Simulation summary

Compound  Space group  System  Functional  Remark  Calculated band gap [eV]
Sb2Al3P5  I-4m2, no. 119  under 3 GPa pressure  PBEsol  -  0.00
ThGeSe  I4/mmm  -  r²SCAN  -  0.00
LiSr2LaSe4  P2/m, no. 10  -  HISS  -  2.55
La2Ni3Sn  P-6m2, no. 187  -  HSE06  -  0.00
Ba2AuP  R3m  -  optB88-vdW  -  0.72
Hf2TaNbSiGe  C2/c  -  PBEsol  doubtful: it relaxed to a cell whose proportions differ from the given one's by over 8%  0.00
Rb4HCl2Br  P2/m, no. 10  -  r²SCAN+D4  -  3.98
MgZnSe2  R-3m, no. 166  -3.6% biaxial (10-10) strain at constant perpendicular cell length  mBJ  -  1.41
FeCo2AlC  P4/mmm, no. 123  -1% isotropic strain within the (100) plane  r²SCAN  -  0.00
TiTa2NbC2  Pm  -  HSE06  -  0.00
Zn2HgAsI3  Pm  +1.6% biaxial strain in the (010) plane  sX-LDA  -  1.30
PtNi3  R-3m, no. 166  +1.5% [1-100]/[0001] shear strain  r²SCAN  -  0.00
HfZrNi4  F-43m  -  HSE06  -  0.00
Zr6Nb  R-3, no. 148  -  HSE06  -  0.00
Ti3Nb3C4N2  P4mm, no. 99  -  LDA  -  0.00
NiAgCu3  Imm2  -  HSE06  -  0.00
Rb2GaF5  P4/mmm, no. 123  -  PBEsol+D3(BJ)  -  5.56
CuSn4  Ccce, no. 68  -2% uniaxial strain parallel to [010]  HISS  -  0.00
Sn5MgS4Te2  P3m1, no. 156  -  HSE06  -  0.32
LaRhF6  R-3  -  HSE06  -  4.53
CsAgAlF6  C2, no. 5  keeping the RbAgAlF6 lattice  r²SCAN+SOC  -  0.00
Fr2ScInI6  Fm-3m, no. 225  keeping the Fr2YInI6 lattice  DD-RSH-CAM  -  4.01
AgHg2GaSe2S2  Fmm2, no. 42  -  r²SCAN  -  0.32
BaCaAg2Te2F2  P4mm, no. 99  under 1 GPa pressure  GLLB-SC  -  2.70
BaGaAs  P3m1, no. 156  keeping the BaGaSb lattice  PBEsol  -  0.30
Hf2ZrSSe5  Cm, no. 8  +2% isotropic strain within the (001) plane  DD-r²SCANH  -  1.59
Ba3SnS4  Pmm2, no. 25  under 8 GPa pressure  HSE06  -  1.50
Sr2SnAgN  P4/mmm  -  LDA  -  0.00
Pb2Sb2O4BrCl  Amm2, no. 38  +0.8% uniaxial strain parallel to [001]  HSE06  -  2.87
SnSi3  Cmcm  -  WC  -  0.00
Te2P2Se  C2/m, no. 12  -  LDA  -  0.24
Ag2SrGeCl6  R3, no. 146  -  HSE06  -  4.43